Computed values

| Formula | Space group | Case | experiment | Functional | Remark | Result |
|---|---|---|---|---|---|---|
| Sb4Te3SeBr4 | P3m1 | - | - | r2SCAN+D3(BJ) | - | hole mass (harmonic mean over directions) 0.970 m_e; shear modulus (Hill average) 13.24 GPa; Young's modulus (Hill average) 33.31 GPa; elastic constant C11 58.45 GPa; elastic constant C12 16.56 GPa; elastic constant C13 11.59 GPa |
| SnGeSe4 | C2/c | two-dimensional (2D) nanosheet, 2 layers | - | HSE06+D3 | - | mean distance to the nearest neighbour 2.577 Å; height between the outermost atoms 9.408 Å; mean spacing of the layers 6.322 Å |
| Ba2CoB2O6 | C2/m | - | - | DFT-HSE06 | not the ground state | formation energy -2.61 eV per atom |
| PrPdGa | Pnma | - | - | MS0 | - | magnetic moment 0.79 μB per atom |
| Cu3AsS4 | P-43m | Sn_{S}, 1 in 16 | - | DFT-r2SCAN | - | lattice constant a 5.314 Å; mean distance from the doped site to its 4 nearest neighbours 2.683 Å; change in volume per atom 3.224 % |
| CsAgTeS3(001) surface | P2_1/c | 8.2 Å film | bulk CsAgTeS3 (β-KAgTeS3 type): band gap = 2.4 eV | DFT-r2SCAN | - | theoretical band gap 2.46 eV |
| Zr2Ag2In3Sn | Fmmm | - | - | PET-OMat-S (machine-learned potential) | - | bulk modulus 84 GPa |
| CaAuZn3 | C2/c | In_{Au}, 1 in 6 | - | DFT (LDA) | doubtful: it includes the strain energy of another functional's geometry | substitution energy 0.83 eV |